Computed values

When the Si(Al)-Vac(Al) associate in 2H-aluminum nitride (charge 0, C1 symmetry, atom: the defect's Si, with 4 N as neighbours) is calculated with DFT (r2SCAN), the on-site force constant along the stiffest axis (all other atoms fixed) is 40.7 eV/Å², the intermediate principal value of the onsite force-constant tensor Φii (all other atoms clamped) is 28.4 eV/Å² and the on-site force constant along the softest direction (all other atoms fixed) is 27.2 eV/Å².
We ran G0W0@ωB97X-D3(BJ)//ωB97X-D3(BJ) on gaseous MoCl2(NCMe)2 (name: bis(acetonitrile)dichloromolybdenum) (remark: not checked against measurements) and found that its binding energy of occupied level 7 counted down from the HOMO, degenerate levels counted once is 9.8 eV, its binding energy of occupied level 8 counted down from the HOMO, degenerate levels counted once is 10.2 eV, its binding energy of occupied level 9 counted down from the HOMO, degenerate levels counted once is 10.4 eV, its binding energy of occupied level 10 counted down from the HOMO, degenerate levels counted once is 11.0 eV, its binding energy of occupied level 11 counted down from the HOMO, degenerate levels counted once is 11.4 eV and its binding energy of occupied level 12 counted down from the HOMO, degenerate levels counted once is 13.6 eV.
We ran RPBE//rev-vdW-DF2 on the reaction Si2Cl6* → 2 SiCl3* on Si-terminated TaSi2(10-12) precovered with 7.9 Cl per nm² (1.53 nm² cell) (remark: the surface itself rearranges; the layer rearranges into a lower form than its reference; an adsorbed state may be short-lived; the barrier may be too high, as the path starts above the reactants' lowest state; counts from the reactant's rearranged layer; the top may be too high, as its layer is in a higher form than the reactant's; may include a further rebuilding of the surface; DFT didn't follow the whole path; the reactant is unbound in this method, so this means little) and found that its activation energy from the adsorbed reactant is 4.57 eV.
When a perovskite-type CaTiO3/CaZrO3 superlattice with (111) interfaces (layers 1 and 1 cation planes thick, unstressed P21/c cell, pseudo-cubic axes ordered a ≤ b ≤ c, one domain at 0 K, strain held fixed) is calculated with DFT (LDA) (remark: the same calculation in r2SCAN+rVV10 missed its lab check; r2SCAN+rVV10 overestimates undoped CaTiO3's permittivity), the relative permittivity perpendicular to the layers, evaluated between ±1 MV/cm is 50.1, the out-of-plane polarisation induced by a field of 1 MV/cm is 4.35 μC/cm2 and the volumetric energy density on charging to 1 MV cm⁻¹ perpendicular to the layer planes is 2.16 J/cm³.
When a Si atom (in Cl2Si; bonded to 2 Cl, and to 2 O of the surface) of the adsorbed product of the step SiCl3* → SiCl2* + Cl* (earlier: Si2Cl6 dissociates at its bond to SiCl3; SiCl3 = trichlorosilyl) on bare monoclinic ZrO2(-111) (coverage 0.75 per nm²) is calculated with HSE06 ΔSCF on r2SCAN+rVV10 geometries (remark: its lab check passed, but had no case like this; the product may have lower forms), the BE(Si 2p3/2) relative to E_vac of the surface prior to adsorption (single-line experimental calibration) is 107.31 eV.
When randomly placed Ag atoms on Al sites in CuAl2 (I4/mcm) (11.9 per 100 lattice sites, or 18% of the Al sites) is calculated with LDA on PBEsol geometries, the density of states at the Fermi level is 0.34 states/(eV atom).
We ran r2SCAN+rVV10 on the band of the antisymmetric Si-N stretch of NH bonded to two Si (one mode per cell) at the reacting site after the step N-H* + MoF6 → N-MoF5* + HF on β-Si3N4(0001) with 6.0 NH2 and 6.0 NH per nm² (1.5 nm² cell) (remark: such values missed their lab check in r2SCAN+rVV10; other bonds also changed, which the equation doesn't show; the product may have lower forms; less sure, as it couples to atoms that were held) and found that its harmonic wavenumber is 942 cm-1.
When CH3 adsorbed on Al/Sc-terminated Al3Sc(111) precovered with 2.5 acac per nm² (2.03 nm² cell, acac: acetylacetonate) is calculated with r2SCAN+rVV10//rev-vdW-DF2 (remark: the same calculation in rev-vdW-DF2 missed its lab check on clean surfaces), the adsorption energy ΔE_ads (exothermic negative) is -1.81 eV.
When a Rh(Zn) center in zincite (zinc oxide) (neutral defect with 3 unpaired electrons) is calculated with r2SCAN + T-matrix (remark: not checked against measurements; leaves out scattering by the defect's spin or reorientation), the frequency of the lowest phonon-scattering resonance, sharp or broad, determined from scattering phase shifts is 1.8 THz.
We ran harmonic transition-state theory on rev-vdW-DF2 on the adsorbed-state conversion of Hf(NH3)Cl2 into Hf(HCl)(NH2)Cl on (100)-oriented HfN with hafnium/nitrogen surface termination (remark: this method missed its lab check on barriers; only an estimate, as no saddle converged) and found that its log10(k1/s⁻¹), forward step, T = 200 °C is -2.8, its log10(k1/s⁻¹), forward step, T = 300 °C is -0.1, its log10(k1/s⁻¹), forward step, T = 400 °C is 1.9 and its 300 °C reverse rate constant, log10(k/s⁻¹) is 12.3.
When an Zr atom occupying an Ru site in amorphous Ru37Ta37N26 (averaged over the different sites) is calculated with PBEsol on r2SCAN geometries (remark: not checked against measurements; a learned potential made the glass; only 1 site gave a value; sites were chosen for an easy hop of the host's atom), the binding energy to a neighboring Ru vacancy (positive = attractive) is -0.40 eV.
When the first transition state in the aqueous cleavage of the Si-Si bond of Si(OH)3-Si(SiH3)2GeH3 (a cluster model of SiGe) by OH⁻ (3 further explicit waters, etchant at 1 mol/L, associative path; at this point: Si-O forms and H transfer) is calculated with ωB97M-V/SMD//B3LYP-D4, the Wiberg bond index of the Si–Si bond to the leaving group is 0.85, the intrinsic atomic orbital partial charge on the central silicon atom is 1.56 e, the IAO partial charge of the leaving silicon atom is -0.22 e and the forming-bond Si–O Wiberg index is 0.22.
We ran DFT (r2SCAN) on a P(Se) center in ordered Mg0.125Zn0.875Se (F-43m, cubic) (site 16e of an ordered alloy, neighbours 3×Zn and 1×Mg, ⟨d⟩ = 2.47 Å) and found that its nearest-neighbour P–Zn distance, charge state 0 is 2.31 Å and its distance of the P atom from the lattice site, charge 0 is 0.14 Å.
We ran harmonic transition-state theory on RPBE//rev-vdW-DF2 on the dissociation of adsorbed SiH3CH3 into adsorbed SiH2CH3 and H on CO-precovered Ni/Si-terminated NiSi(111) (8.6 CO/nm²) (in-plane cell area 1.16 nm²) (remark: the surface itself rearranges; the layer rearranges into a higher form than its reference, and a lower one may exist) and found that its log10 of the reverse rate constant in s⁻¹ at 300 °C, per site at unit coverages is 0.3.
When the reaction AsCl3(g) → AsCl2* + Cl* (dissociative adsorption; the two halves go to the two atoms of one dimer) at whichever two nearby dimer atoms give the lowest path (bare Ge and bare Ge) on clean Ge(001)-(2×1) surface (A = 2.56 nm² per surface cell) is calculated with r2SCAN+rVV10 (remark: this method missed its lab check on barriers), the forward reaction barrier from the adsorbed state is 0.02 eV, the apparent activation energy (TS relative to the separated reactants) is -0.65 eV, the backward reaction barrier is 1.86 eV and the overall energy barrier (largest rise from any state to a later one) is 0.02 eV.
We ran rev-vdW-DF2//r2SCAN+rVV10 on the reaction BCl* → B* + Cl* (decomposition of an adsorbed fragment; the group's Cl moves to a surface Ge atom that is two bonds from its site) bridging the two atoms of one dimer (Ge and Ge) on otherwise clean Si(001)-(2×1) surface whose top layer is Ge (in-plane supercell area of 2.36 nm²) (remark: r2SCAN+rVV10 missed its lab check on barriers; a state with two lone dangling bonds may have a lower, spin-polarized form; the reference surface isn't in its lowest form) and found that its barrier height ΔE‡ is 1.37 eV and its ΔE‡_rev is 0.42 eV.
When Cu interstitial at the P-core 30° Shockley partial dislocation in InP (indium phosphide) (F-43m, cubic) (Burgers vector 1/6⟨112⟩, line along ⟨110⟩, glide plane (111), core structure: glide set, with its core atoms paired along the line, one defect per 16.7 Å of line) is calculated with HSE06 on r2SCAN geometries (remark: the same calculation in r2SCAN missed its lab check in Si; includes the potential of a charged line, which depends on the cell), the Eb to the dislocation (Eb > 0 attractive), EF at midgap, q_core = -1, q_bulk = +1 is 0.56 eV and the binding energy to the dislocation in charge state +1 (positive = attractive) is 0.11 eV.
When P interstitial in a-Ta50N32O18 (geometry-optimized from the largest cavities, site average) is calculated with PBEsol on r2SCAN geometries (remark: not checked against measurements; a learned potential made the glass; the glass settled further at some sites), the solution energy referenced to bulk P is -1.01 eV.
When the reaction W-O + H2S → W-SH + H-O of one molecule with one W-O bond in glassy WO3 (one bond chosen as representative, 1.93 Å long, coordination 6 O at the attacked W and 2 W at the leaving O, angle at that O 109°) is calculated with r2SCAN on r2SCAN+rVV10 geometries (remark: not checked against measurements; a learned potential made the glass; its cells are open ones, with large voids; the search is unsure in glasses with a metal), the pre-reactive complex energy relative to the separated reactants (free molecule and empty glass) is -0.25 eV.
When atomic Cl adsorbed on Al-terminated D023-ZrAl3(110) is calculated with rev-vdW-DF2, the ΔE_ZPE,ads is 0.03 eV, the Bader charge on the adsorbate (net) is -0.88 e, the ΔΦ upon adsorption (1 adsorbate per 1.47 nm²) is 0.09 eV and the highest harmonic wavenumber of the adsorbate is 225 cm-1.
When the P(Te)-Vac(Te) associate in cubic cadmium telluride (charge +1, atom: P with 4 Cd at 2.46 to 2.54 Å, part of the defect) is calculated with HSE06 ΔSCF on r2SCAN geometries (remark: such values missed their lab check, which had only other elements), the P 2p binding energy minus that of phosphorus substituting for tellurium in charge state -1 is 0.60 eV.
We ran rev-vdW-DF2 on a bilayer of HfSSe (S-Hf-Se from the bottom) in AbC AcB stacking (stacking listed bottom to top, anions in uppercase) (remark: not checked against measurements) and found that its out-of-plane potential difference (top minus bottom, in vacuum) is 30.0 mV, its interlayer shear mode frequency in the rigid-layer approximation is 11.9 cm-1 and its rigid-layer breathing mode frequency is 28.2 cm-1.
We ran PBEsol on r2SCAN+rVV10 geometries on a freestanding (-111)-oriented monoclinic ZrO2 (P21/c) thin film with a thickness of 6 cation layers (2×1, bare, 1 Si for Zr per cell (89 Å²), dopants in the topmost cation layer) (remark: the same calculation in r2SCAN+rVV10 missed its lab check) and found that its E_seg (vs. middle of the slab, negative = favorable) is -1.306 eV per Si.
We ran optB86b-vdW on a bilayer of GaSe-type In2SSe (S-In-In-Se from the bottom) on GaSe-type In2SSe (Se-In-In-S from the bottom) sliding from AbbA BaaB to AbbA CbbC stacking (stacking listed bottom to top, anions in uppercase) (remark: not checked against measurements; sensitive to the choice of valence shells) and found that its interlayer binding energy (in AbbA CbbC stacking) is 19.11 meV/Å², its barrier to interlayer sliding starting from AbbA CbbC stacking is 24.27 meV per unit cell, its sliding barrier per area (out of AbbA CbbC stacking) is 1.801 meV/Å², its sliding barrier out of AbbA BaaB stacking is 20.35 meV per unit cell and its peak interlayer shear stress (out of AbbA CbbC stacking) is 410 MPa.